Simulation summary

The point defect In_Al in Al7BN8 in Cm (atomically ordered alloy, substitution at the 4b Wyckoff site, 4 neighbouring N atoms, average site–N distance 1.90 Å) was studied in r2SCAN, where its nearest-neighbour In–N distance, charge state +2 equals 2.01 Å, its Δr(In) from the lattice site, q = +2 equals 0.32 Å, its nearest-neighbour In–N distance, charge state 0 equals 2.07 Å, its Δr(In) from the lattice site, q = 0 equals 0.04 Å, its nearest-neighbour In–N distance, charge state -1 equals 2.11 Å and its Δr(In) from the lattice site, q = -1 equals 0.15 Å. Within transition-state theory with Eckart tunneling on ωB97M-V//ωB97X-D3(BJ), the gas-phase reaction Hf(MeCp)2(CH3)2 + HOSiH2OSiH2OH → Hf(OSiH2OSiH2OH)(MeCp)(CH3)2 + MeCpH (second reactant: a molecular model of a pair of neighbouring silanols; surface modeled: silica; MeCpH: 1-methylcyclopentadiene) (remark: not checked against measurements; a proton relay through the neighboring OH wasn't searched, and can be far lower; another of the model's groups binds in the highest saddle, which may lie too low; part of the path wasn't followed, so the barrier may be higher) is found to have a log₁₀ reaction probability per collision (100 °C, high-pressure limit) of -14.6, a log₁₀ reaction probability per collision (200 °C, high-pressure limit) of -13.3, a log₁₀ reaction probability per collision (300 °C, high-pressure limit) of -12.3 and a log₁₀ reaction probability per collision (400 °C, high-pressure limit) of -11.7. Bi adatom on free-standing monolayer h-BN was studied in HSE06 (remark: such sites, shapes and spins missed their lab check), where its net spin magnetic moment (q = +1) equals 2 μ_B, its nearest-neighbour Bi–N distance in charge state +1 equals 2.38 Å, its Bi Bader charge, charge state +1 equals 0.71 e, its net spin magnetic moment (q = 0) equals 3 μ_B, its net spin magnetic moment (q = -1) equals 2 μ_B and its nearest-neighbour Bi–B distance in charge state -1 equals 2.69 Å. Within LAK, Al substituting for Ta in a stack of amorphous HfO2 sandwiched between TaN(001) electrodes (site in the electrode's interface layer (interface 1), CN(N) = 5, CN(O) = 1, 8.0×10¹³ cm⁻²) (remark: one site in one model; only its sign was checked against measurements) is found to have a ΔΦB,n (> 0 when the effective work function increases) of -0.05 eV. the P6₃mc phase of GaN with 1.39% of its gallium atoms replaced by beryllium (6.1×10²⁰ cm⁻³) (neutral dopants arranged periodically, fixed undoped r2SCAN cell, without spin-orbit interaction) was studied in r2SCAN (remark: not checked against measurements), where its EV − EF equals 0.093 eV and its depth of EF below the CB edge equals 2.409 eV. Within B3LYP-D4/C-PCM with 12 explicit outer waters, aqueous [Co(HO2)(OH)(H2O)4] (octahedral, quartet, ligand bound by 1 O, protonated at O; ligand, in any protonation state: peroxide) is found to have a mean Co–O_ligand bond distance of 2.035 Å, a mean Co–O(hydroxo) distance of 2.050 Å, a ⟨r(Co–OH2)⟩ of 2.205 Å, a number of hydrogen bonds donated to outer-sphere water molecules of 8 and a number of H-bonds accepted from outer-shell waters of 8. Within r2SCAN+SOC + Boltzmann transport with a constant mean free path, YCd3 in Cmcm (after r2SCAN structural relaxation, unit cell with c < a < b) (remark: the same calculation in r2SCAN missed its lab check; the mean Hall coefficient's sign depends on the scattering that is assumed) is found to have a 295 K ordinary Hall coeff. (low field, B along a, − for electrons, + for holes) of -0.999 ×10⁻¹⁰ m³/C, an ordinary Hall coefficient for B ∥ b and ωcτ ≪ 1 at 295 K (RH < 0 for electrons) of -0.211 ×10⁻¹⁰ m³/C, a low-field ordinary Hall coefficient RH at 295 K for B ∥ c of 3.98 ×10⁻¹⁰ m³/C and a direction-averaged ordinary low-field Hall coefficient RH at 295 K (negative for electrons) of 0.923 ×10⁻¹⁰ m³/C. Within ωB97M-V//ωB97X-D3(BJ), the gas-phase dissociation HfI(NMe2) → HfI + NMe2 (remark: not checked against measurements) is found to have a dissociation energy at 0 K of 4.11 eV. Within RPBE, the fcc Al(111) / Al-terminated θ-CuAl2(110) junction (listed from the bottom up, matched at 3:1 surface cells, strained by up to 1%, close-packed rows parallel) (remark: the same calculation in r2SCAN missed its lab check; an idealized interface) is found to have an interfacial work of adhesion, CuAl2 overlayer on Al of 1.41 J/m². a pair of neutral Mg and Sn atoms in vacuum (lowest electronic state found, relative to the separated-atom limit) was studied in scalar-relativistic LDA (remark: not checked against measurements), where its pair potential V(r) at r = 0.5 Å equals 1137.2 eV, its pair potential V(r) at r = 0.6 Å equals 653.7 eV, its pair potential V(r) at r = 0.7 Å equals 404.3 eV, its pair potential V(r) at r = 0.8 Å equals 259.0 eV, its pair potential V(r) at r = 0.9 Å equals 162.3 eV and its pair potential V(r) at r = 1 Å equals 102.4 eV. Within transition-state theory on optB88-vdW//r2SCAN+rVV10, the reaction [CH3S]* + Hf(NMe2)4 → NMe2* + [CH3S]Hf(NMe2)3 (Hf(NMe2)4 = tetrakis(dimethylamido)hafnium) at a full inhibitor layer of methanethiol (bound by MeSH + OH* → CH3S* + H2O; 3.3 per nm²), less one molecule per cell, on amorphous HfO2 with 6.7 OH per nm² (1.19 nm² cell, gas at 10 Pa) (remark: not checked against measurements; from a constrained structure, not a true saddle; one patch of a glass that a learned potential made; the products lie above the transition state; with estimated vibrations) is found to have a common logarithm of the forward reaction rate coefficient (per second, from the adsorbed state) at 250 °C of 6.0. Within r2SCAN+rVV10, w-ZnO:Ca with Ca at 8.33% of cation sites (stress-free, single Zn44Ca4O48 special quasirandom structure, lowest-barrier path found without constraints for polarization reversal in 48 formula units) is found to have a VTS per cation of 24.55 Å^3, an axial ratio c/a at the transition state of 1.576 and a calculated energy band gap (at the transition state) of 1.46 eV.